First-principles data

Within vdW-DF2, Hf₂ZrSe₆ (space group Cm) (remark: doubtful: it includes the strain energy of another functional's geometry) is found to have an E_form of -1.31 eV/atom.

Na₂ZnSiSe₄ (space group I-42m) was studied in N12, where its E_form equals -0.73 eV/atom.

Cu₂Ga₂Se₃Te (space group C2) was studied in SevenNet-l3i5 (machine-learned potential), where its E_form equals -0.43 eV/atom.

Within DFT-LDA, Zn4SSe2Te (space group P3m1) is found to have an E_form of -0.62 eV/atom.

Within r2SCAN meta-GGA, Mg₆SO₃Se₂ (space group P1) is found to have an E_form of -2.04 eV/atom.

Within r²SCAN+rVV10, PbSb₂Te₄ (space group R-3m) is found to have an E_form of -0.23 eV/atom.

ScPtAl (space group P-62m) was studied in HSE06 hybrid DFT, where its E_form equals -1.27 eV/atom.

double perovskite Ba2YSbO6 (space group Fm-3m) was studied in HSE06 hybrid DFT, where its E_form equals -2.82 eV/atom.

Within r2SCAN meta-GGA, Hf2PdPt3Au2 (space group C222) is found to have an E_form of -0.89 eV/atom.

Na₂YAsO₄ (space group P2/m) was studied in HSE06 hybrid DFT, where its E_form equals -1.95 eV/atom.

Within DFT (PBEsol), Ni₉CdIn₂ (space group P-3m1) is found to have an E_form of 0.00 eV/atom.

cubic Na₃PSe₄ was studied in HSE06 hybrid DFT, where its E_form equals -0.86 eV/atom.

Within DFT-LDA, YNb₂Ge₂ (space group I4/mmm) is found to have an E_form of -0.66 eV/atom.

In7P6Sb (space group R3m) was studied in r2SCAN meta-GGA, where its E_form equals -0.33 eV/atom.

Ti₂SSeTe₂ (space group Pm) was studied in optB88-vdW, where its E_form equals -1.09 eV/atom.

Nb3Mo3CuAl (space group R3) was studied in MACE-MPA-0 (machine-learned potential), where its E_form equals -0.10 eV/atom.

Within PET-MAD-S 1.6 (machine-learned potential), CsPbBiBr6 (space group P312) is found to have an E_form of -1.33 eV/atom.

Within r2SCAN meta-GGA, MgCd₂Zn₃S₆ (space group P3m1) is found to have an E_form of -1.02 eV/atom.

Within DFT (PBEsol), CaLaAuCu (space group P3m1) is found to have an E_form of -0.33 eV/atom.

Within r2SCAN meta-GGA, InGa₂AlAs₄ (space group I-4) is found to have an E_form of -0.48 eV/atom.

ScCu₄Cd (space group F-43m) was studied in HSE06 hybrid DFT, where its E_form equals -0.24 eV/atom.

Within SevenNet-0 (machine-learned potential), Cu₈Ge (space group I4/mmm) is found to have an E_form of 0.00 eV/atom.

Cu4SnSiS6 (space group Cm) was studied in HSE06 hybrid DFT, where its E_form equals -0.50 eV/atom.

Within r²SCAN+D3(BJ), Sr₄TeSe₃ (space group R-3m) is found to have an E_form of -2.31 eV/atom.

Within DFT (PBEsol), Pb₂Zn₃STe₄ (space group R3m) is found to have an E_form of -0.28 eV/atom.

Within rVV10, Ge₃S₂Se₄ (space group P-3m1) is found to have an E_form of -0.14 eV/atom.

Hg₂Zn₃CdSe₆ (space group P1) was studied in PET-OMat-S (machine-learned potential), where its E_form equals -0.51 eV/atom.

Mg₃Hf₃Cu₃Zn₂In (space group Imm2) was studied in BEEF-vdW, where its E_form equals -0.09 eV/atom.

MgY₂O₄ (space group Cmce) was studied in r2SCAN meta-GGA, where its E_form equals -3.48 eV/atom.

Within HSE06 hybrid DFT, Ta2NbCN2 (space group Cm) (remark: doubtful: it includes the strain energy of another functional's geometry) is found to have an E_form of -0.96 eV/atom.

Ba2TlNbO6 (space group Fm-3m) was studied in DFT-LDA (remark: doubtful: it includes the strain energy of another functional's geometry), where its E_form equals -2.72 eV/atom.

Ti₂RhPtSi₂ (space group P-6m2) was studied in r2SCAN meta-GGA, where its E_form equals -0.90 eV/atom.